| crystal | theory | remark | result |
|---|---|---|---|
| MoO2Cl2 adsorbed on Mo(111) | rev-vdW-DF2 | some starts fell apart, so it may be short-lived | shortest bond from adsorbate Mo to surface Mo 2.62 angstrom; shortest adsorbate-to-substrate Cl–Mo bond distance 2.52 angstrom; shortest adsorbate-to-substrate O–Mo bond distance 1.86 angstrom; r(Mo–Cl) within the adsorbate 2.56 angstrom; largest Mo-O bond length inside the adsorbate 2.01 angstrom |
| Mo(NH2)(HF) adsorbate on the mixed molybdenum/nitrogen termination of beta-Mo2N(001) | rev-vdW-DF2 | some starts fell apart, so it may be short-lived | shortest bond from adsorbate Mo to surface Mo 2.27 angstrom; shortest adsorbate-to-substrate N–Mo bond distance 2.17 angstrom; r(Mo–F) within the adsorbate 2.36 angstrom; r(F–H) within the adsorbate 0.99 angstrom; r(Mo–N) within the adsorbate 2.10 angstrom; r(N–H) within the adsorbate 1.03 angstrom |